cubic BAs (space group F-43m), H on As's site, charge -1, 1 unpaired electron, H relaxed off the site | HSE | shortest H–B distance among the neighbors of H and of its initial site 1.19 Å | H–B bond-stretching force constant (closest B atom among the neighbours of H and of its original site) 21.7 eV/Å² | shortest H–As distance among the neighbors of H and of its initial site 2.66 Å | H–As bond-stretching force constant (closest As atom among the neighbours of H and of its original site) 1.1 eV/Å² | d(H–B) for the 2nd–3rd closest B neighboring H or its starting site 2.66 Å | spring constant for stretching between hydrogen and each of the 2nd through 3rd closest boron atoms adjacent to it or to its initial position -0.1 eV/Å²